{"compound": "orthorhombic PtSi", "space_group": "Pnma", "system": "(001) surface, 5.9 Å film", "method": "SevenNet-0 (machine-learned potential)", "surface energy per unit area [J/m²]": 0.69}
{"compound": "magnesium silicon nitride", "space_group": "R-3m", "system": "In_Mg, 1 out of 7", "method": "DFT (PBE)", "substitution energy [eV]": 6.07}
{"compound": "alpha-Ga4GeO8", "system": "Al_Ga (6-fold site), 1 out of 8", "method": "DFT (r2SCAN)", "substitution energy [eV]": -3.13}
{"compound": "InBAs2 (11-20)", "space_group": "R3m", "system": "slab thickness = 5.7 Å", "method": "DFT (LDA)", "VBM depth below vacuum [eV]": 4.49}
{"compound": "AuBr", "space_group": "P42/ncm", "system": "sheet, 2 layers", "method": "r2SCAN+D3(BJ)", "average distance from each atom to its closest neighbor [Å]": 2.478, "vertical height h between the lowest and highest atoms [Å]": 10.31, "mean layer spacing [Å]": 6.318}
{"compound": "Cd3SeS2 (110)", "space_group": "Cmc21", "system": "slab thickness = 12.6 Å", "method": "HSE06@PBE", "calculated lowest direct bandgap [eV]": 2.341}
{"compound": "TiWTa2Ge4Si4", "space_group": "C222", "method": "PET-OMAD-S (machine-learned potential)", "polycrystalline shear wave velocity [km s⁻¹]": 3.424, "Debye temperature Θ_D from the average sound velocity [K]": 460.7}
{"compound": "ordered TaSi0.5Ge0.5", "space_group": "Imm2", "system": "neutral Si_i, simulation box of 32 atoms", "method": "DFT (PBE)", "largest displacement of a host atom [Å]": 0.992}
{"compound": "Hf5GeN8", "space_group": "R-3m", "method": "GLLB-SC", "directionally averaged hole effective mass (harmonic mean) [m0]": 0.802}
{"compound": "ordered Si0.25Ge0.75", "space_group": "P-4m2", "method": "DFT (PBE)", "average volume per atom [A^3/atom]": 23.0}
{"compound": "CdHgSeTe", "space_group": "P3m1", "method": "DFT (PBEsol)", "cell parameter a [Å]": 4.467, "unit-cell edge length c [Å]": 7.309, "volumetric mass density [g/cm^3]": 6.830, "average distance from each atom to its closest neighbor [Å]": 2.689, "smallest interatomic separation [Å]": 2.636}
{"compound": "Ag2Cu3Al5 (010)", "space_group": "C2/m", "system": "slab thickness = 4.1 Å", "method": "PBE+D3(BJ)", "electronic DOS in a window of about ±0.2 eV centered on the Fermi energy [states/eV per atom]": 0.457}
{"compound": "MoPBr", "space_group": "P63mc", "system": "freestanding sheet, 1-layer slab", "method": "PET-MAD-S 1.6+D3(BJ) (machine-learned potential)", "E_form [eV per atom]": -0.26}
{"compound": "thortveitite-type indium disilicate", "method": "DFT (PBEsol)", "orientationally averaged electronic relative permittivity ε_r,∞": 3.469, "long-wavelength refractive index n_∞ averaged over polarisation directions": 1.863}
{"compound": "TiVMo6N8", "space_group": "P-3m1", "method": "MACE-MPA-0 (machine-learned potential)", "K_0 [GPa]": 379}
{"compound": "YLuO3 (11-20)", "space_group": "P63/mmc", "system": "slab thickness = 5.5 Å", "method": "DFT (PBEsol)", "surface energy per unit area [J/m²]": 1.40}
{"compound": "zinc silicate phase II", "system": "neutral V_Zn, simulation box of 28 atoms", "method": "r2SCAN+rVV10", "total spin moment m_s of the cell [Bohr magnetons]": 2, "maximum spin magnetic moment on a single atom [Bohr magnetons]": 0.200}
{"compound": "BiSb3Se2Te2S2", "space_group": "Cm", "method": "PBE+D3(BJ)", "remark": "doubtful: the gap is so narrow that the bands may be inverted", "directionally averaged hole effective mass (harmonic mean) [m0]": 0.205}
{"compound": "GaAlNP (11-20)", "space_group": "P3m1", "system": "slab thickness = 7.0 Å", "method": "PET-OMat-S (machine-learned potential)", "surface energy per unit area [J/m²]": 0.44}
{"compound": "orthorhombic cesium lead tribromide", "method": "DFT (PBEsol)", "cell parameter a [Å]": 9.685, "lattice parameter b [Å]": 4.546, "unit-cell edge length c [Å]": 16.66, "volumetric mass density [g/cm^3]": 5.252, "average distance from each atom to its closest neighbor [Å]": 3.088, "smallest interatomic separation [Å]": 2.863, "lab value": "a = 5.874 Å (perovskite, on the paper's own axes), density = 4.86 g/cm³ (orthorhombic)"}
{"compound": "SiAl7", "space_group": "P4/mmm", "system": "neutral Al_Si, simulation box of 32 atoms", "method": "DFT (PBEsol)", "mean outward relaxation of the nearest neighbours around the defect [Å]": 0.017, "largest displacement of a host atom [Å]": 0.035}
{"compound": "ordered W0.5Mo0.5Al5", "space_group": "P312", "system": "Pb_Al (site 3 of 5), 1 out of 30", "method": "DFT (LDA)", "substitution energy [eV]": 2.09}
{"compound": "cubic sodium bismuthide (110)", "system": "slab thickness = 8.1 Å", "method": "DFT (PBEsol)", "surface energy per unit area [J/m²]": 0.41}
{"compound": "PdAu", "system": "(11-20)-oriented slab, film thickness ~7 Å, {110}-oriented with respect to the parent cubic axes", "method": "DFT (PBE)", "cell parameter a [Å]": 4.936, "lattice parameter b [Å]": 4.975, "average distance from each atom to its closest neighbor [Å]": 2.774, "vertical height h between the lowest and highest atoms [Å]": 5.673}